Pd2Nb in Immm, (0 1 0) surface plane, 7.8 Å thick film; TASK; work function: 3.8 eV
VMo3 in Immm, (010) surface, 8.7 Å film; r2SCAN+SOC; work function: 4.6 eV
pentamagnesium digallide in C2/c, (0 0 1) surface plane, 6.8 Å thick film; DFT-LDA; work function: 3.6 eV
Ir2Si in Pnma, (0 0 1) surface plane, 3.8 Å thick film; DFT (PBEsol); work function: 4.9 eV
BaSr3Zn2 in P4mm, (110) surface, 11.1 Å film; BEEF-vdW; work function: 2.8 eV
NiCo3 in Pm-3m, (1 1 1) surface plane, 6.0 Å thick film; mBEEF; work function: 4.9 eV
SnInCu in F-43m, (1 1 0) surface plane, 4.5 Å thick film; r2SCAN meta-GGA (remark: doubtful); work function: 4.3 eV
Ga3RhCa in I4mm, (1 0 0) surface plane, 12.6 Å thick film; DFT (PBEsol) (remark: doubtful: the cell's symmetry or starting geometry may have kept it from a lower structure); work function: 3.7 eV
WRh2O6 in P42/mnm, (0 0 1) surface plane, 18.0 Å thick film; BLYP; work function: 4.1 eV
Mo4V in C2/m, (1 0 0) surface plane, 6.3 Å thick film; MS-PBEl; work function: 3.9 eV
YbPt2B in P6222, (11-20) surface, 6.2 Å film; r2SCAN+SOC; work function: 3.9 eV
Fe2Ir in C2/m, (110) surface, 5.3 Å film; HSE06 hybrid DFT; work function: 4.3 eV
NiCoZrHf in Amm2, (1 1 0) surface plane, 5.0 Å thick film; DFT (PBEsol); work function: 4.0 eV
Mo4W3Ta2 in P-3m1, (11-20) surface plane, 8.9 Å thick film; r2SCAN+SOC; work function: 4.6 eV
CuAu5 in Cmmm, (0 1 0) surface plane, 12.2 Å thick film; r2SCAN meta-GGA; work function: 4.9 eV
Mo3Nb2 in P4/mmm, (1 1 0) surface plane, 4.5 Å thick film; r2SCAN+SOC; work function: 4.4 eV
Hf3ZrBi2P2 in P3m1, (11-20) surface, 9.5 Å film; HSE06 hybrid DFT; work function: 4.1 eV
Au2Ni4Si7 in C2/m, (0 0 1) surface plane, 7.5 Å thick film; rMS-RPBEl; work function: 4.9 eV
AgAu4Pt in Cmc21, (0 1 0) surface plane, 14.8 Å thick film; DFT (PBEsol) (remark: doubtful: this method may have relaxed the cell to another structure than the given one); work function: 5.1 eV
Ti2VSi2Ge in Cmmm, (010) surface, 10.7 Å film; HSE06 hybrid DFT; work function: 3.8 eV
U2SbN2 in I4/mmm, (1 0 1) surface plane, 3.6 Å thick film; DFT-LDA; work function: 2.7 eV
BiAu in Fm-3m, (1 1 0) surface plane, 10.3 Å thick film; HSE06 hybrid DFT; work function: 4.5 eV
molybdenum hemicarbide in P-31m, (10-10) surface plane, 4.5 Å thick film; HSE06 hybrid DFT; work function: 4.3 eV; vs experiment: Mo2C (phase not stated): work function = 4.74 eV
La2RhPdGe4 in Amm2, (110) surface, 6.2 Å film; HISS; work function: 4.0 eV
MoTaS3Te in P2/m, freestanding sheet, number of layers: 2; DFT-LDA; work function: 5.9 eV
Hf3Se2 in I4/mmm, sheet, 3 layers; r2SCAN+rVV10 (remark: doubtful); work function: 3.9 eV
La3V2N6 in I4/mmm, (101) surface, 7.6 Å film; r2SCAN+SOC; work function: 3.0 eV
IrFe3, slab model of the (100) surface, ~8 Å slab cut parallel to {0001} of the hexagonal parent structure, with Co occupying the outermost Fe sites; HSE06 hybrid DFT (remark: doubtful); work function: 4.8 eV
Fe2Ge in I4/mmm, (0 0 1) surface plane, 11.6 Å thick film; DFT (PBEsol); work function: 4.1 eV
GaPdSc in P-6m2, (11-20) surface plane, 8.7 Å thick film; HSEsol; work function: 4.4 eV
Rh2Sc3, slab model of the (0001) surface, slab thickness of about 11 Å; MS1; work function: 2.8 eV
Ta8Ti in I4/mmm, (1 0 0) surface plane, 19.6 Å thick film; r2SCAN+SOC; work function: 3.8 eV